[r2SCAN meta-GGA] SrPd4Si2 [P4_2/mnm]: net spin moment = 0.00 μ_B/atom
[r2SCAN meta-GGA] C5N4 [R3c]: net spin moment = 0.00 μ_B/atom
[r²SCAN+U] aluminum orthovanadate [P-1]: net spin moment = 0.00 μ_B/atom
[HSE06 hybrid DFT] Ca2Bi2Se5 [P-3m1]: net spin moment = 0.00 μ_B/atom
[r2SCAN meta-GGA] MnGe2Se4 [R-3m]: net spin moment = 0.00 μ_B/atom
[vdW-DF-cx] delta-Pd2Al3 [P-3m1]: net spin moment = 0.00 μ_B/atom
[HSE06 hybrid DFT] aluminum tetraoxycarbide [Cmc2_1]: net spin moment = 0.00 μ_B/atom
[r2SCAN meta-GGA] BaSrLuBiO6 [Pc]: net spin moment = 0.00 μ_B/atom
[r²SCAN+rVV10] Ti2NbPd [Fm-3m] (remark: the magnetic order is undecided): net spin moment = 0.04 μ_B/atom
[r2SCAN meta-GGA] Al23B50 [P-1]: net spin moment = 0.00 μ_B/atom
[r²SCAN+U] WSi2O6 [C2/c] (remark: the magnetic order is undecided): net spin moment = 0.22 μ_B/atom
[HSE06+D3] Sr2TeI2 [R-3m]: net spin moment = 0.00 μ_B/atom
[r2SCAN meta-GGA] Ti4PN3 [P6_3/mmc]: net spin moment = 0.00 μ_B/atom
[r²SCAN+U] Ni34Mn3O40 [I4/mmm]: net spin moment = 0.04 μ_B/atom
[r²SCAN+rVV10] Tl3ScSe3 [P2_1/m]: net spin moment = 0.00 μ_B/atom
[HSE06 hybrid DFT] Ti8O13 [R-3]: net spin moment = 0.29 μ_B/atom
[r²SCAN+rVV10] Li2CaHfF8 [I-4]: net spin moment = 0.00 μ_B/atom
[HSE06 hybrid DFT] TlCuTiSe3 [Cmcm]: net spin moment = 0.00 μ_B/atom
[r2SCAN meta-GGA] LiPdTl4 [I4/mcm]: net spin moment = 0.00 μ_B/atom
[r2SCAN meta-GGA] cesium ozonide [P2_1/c] (remark: the magnetic order is undecided): net spin moment = 0.00 μ_B/atom
[r2SCAN meta-GGA] La2Ti2SiO9 [C2/m]: net spin moment = 0.00 μ_B/atom
[r²SCAN0] Ca(BrO3)2·H2O [P21/c]: net spin moment = 0.00 μ_B/atom
[r²SCAN+U] Na5Cu3HAs4O16 [P-1]: net spin moment = 0.00 μ_B/atom
[r²SCAN+rVV10] Ga2SnTe [I-42d]: net spin moment = 0.00 μ_B/atom